DFT results

DFT-r2SCAN gives the 193Ir Mössbauer spectrum of orthorhombic Ir2RhV (space group Cmcm, orthorhombic) an Ir isomer shift relative to Ir metal of 0.91 mm/s.